Q: What does r²SCAN+rVV10 give for the band of the Si-H stretch of SiH3 bonded to O (the lower in wavenumber of 2 such; one mode per cell) at the reacting site after the step O-H* + SiH3(NiPr2) → O-SiH3* + HNiPr2 on a-SiO₂ surface at a coverage of 4.1 OH/nm² (cell area 1.5 nm²) (remark: one small patch, and a learned potential made the glass; the product may have lower forms)?
A: The mean length of the stretching bonds is 1.492 Å and the Cartesian force constant between the bond's two atoms (along the bond) is 15.5 eV/Å².

Task: estimate the rev-vdW-DF2 result for the band of the C-H stretch of CH2 bonded to C and N (the higher in wavenumber of 2 such; 2 modes per cell) at the reacting site after the step Si-H* + Hf(NEtMe)4 → Si-Hf(NEtMe)3* + HNEtMe on H-terminated Si(100)-(2×1) (one H per dimer atom) (cell area 1.2 nm²) (remark: the product may have lower forms).
Answer: mean length of the stretching bonds 1.104 Å